Calculated properties

1. tetragonal FeCd3Se4 in P-42m, tetragonal: DFT-r2SCAN total magnetic moment per atom 0.00 μ_B/atom
2. ReRhCoSi in F-43m, on the lattice of MnRhCoSi: r²SCAN+rVV10 total magnetic moment per atom 1.03 μ_B/atom